Relaxed structures from a DFT study of these cases:
- the etch step (*Si)(*SiH)SiF2 + H2O2(g) → (*SiH)SiF2(OH) + *Si(OH) (H2O2 breaking the Si-Si back bond; once the site has reacted with 1 HF) on Si(110), with one H on each top Si atom
- the etch step H2O2(g) → H2O (near the surface, with no covalent bond to it) + O (on the site's own Si and its neighbour Si), with the surface's Si-Si parted (the first reaction of H2O2 near the Si-Si back bond of (*Si)(*SiH)SiF2; once the site has reacted with 1 HF) on Si(110), with one H on each top Si atom

They can include metastable forms, forms that only their symmetry keeps from distorting, and reference structures, such as a clean host or a free molecule. Many lattices were held, and may come from another functional. Learned potentials proposed many of the starting structures, and made any amorphous part.

A slab (2 F, 26 H, 2 O and 60 Si atoms), relaxed in r2SCAN+rVV10 with the first 24 atoms held:
90
Lattice="11.531 0 0 0 10.8715 0 0 0 27.5" pbc="T T F"
H 0 0.874 6
H 3.844 0.874 6
H 7.687 0.874 6
H 1.922 3.203 6
H 5.766 3.203 6
H 9.609 3.203 6
H 0 6.309 6
H 3.844 6.309 6
H 7.687 6.309 6
H 1.922 8.639 6
H 5.766 8.639 6
H 9.609 8.639 6
Si 0 0 7.214
Si 3.844 0 7.214
Si 7.687 0 7.214
Si 1.922 4.077 7.214
Si 5.766 4.077 7.214
Si 9.609 4.077 7.214
Si 0 5.436 7.214
Si 3.844 5.436 7.214
Si 7.687 5.436 7.214
Si 1.922 9.513 7.214
Si 5.766 9.513 7.214
Si 9.609 9.513 7.214
Si 3.842 1.362 9.122
Si 7.688 1.361 9.119
Si 11.523 1.371 9.118
Si 1.92 2.721 9.127
Si 5.763 2.718 9.128
Si 9.603 2.727 9.125
Si 0.003 6.789 9.124
Si 3.846 6.795 9.128
Si 7.689 6.789 9.146
Si 1.919 8.149 9.121
Si 5.769 8.145 9.12
Si 9.616 8.144 9.124
Si 11.524 0.021 11.034
Si 1.923 4.091 11.038
Si 9.604 4.09 11.042
Si 1.901 9.529 11.019
Si 5.772 9.5 11.032
Si 9.629 9.491 11.045
Si 7.706 10.831 11
Si 3.845 10.85 11.019
Si 5.765 4.078 11.054
Si 3.841 5.444 11.054
Si 7.681 5.441 11.089
Si 11.527 5.446 11.052
Si 3.853 1.325 12.932
Si 7.733 1.297 12.906
Si 0.018 1.402 12.939
Si 5.814 2.613 12.893
Si 1.966 2.726 12.942
Si 9.604 2.722 12.941
Si 3.801 6.867 12.93
Si 1.874 8.203 12.947
Si 7.649 6.793 13.032
Si 11.515 6.791 12.984
Si 5.75 8.177 12.977
Si 9.589 8.159 12.993
O 5.998 3.415 14.352
H 5.373 4.135 14.542
Si 0.004 0.063 14.847
Si 3.843 0.003 14.872
Si 7.689 0.007 14.863
Si 1.973 4.07 14.862
Si 9.645 4.05 14.867
Si 0.036 5.369 14.863
Si 5.766 9.538 14.886
Si 1.9 9.568 14.864
Si 9.633 9.577 14.88
Si 3.569 5.764 14.971
Si 8.06 5.751 15.122
H 4.91 5.309 15.422
H 8.908 6.815 15.745
H 7.672 0.932 16.038
H 3.152 6.735 16.014
H 0.005 0.936 16.059
H 3.843 0.909 16.06
H 2.011 3.224 16.091
H 9.642 3.165 16.069
H 0.038 6.219 16.09
H 5.773 8.648 16.086
H 1.85 8.71 16.083
H 9.701 8.777 16.135
H 6.195 3.213 16.239
O 6.227 3.675 17.09
Si 6.913 5.138 17.065
F 5.878 6.219 17.602
F 8.083 5.155 18.14
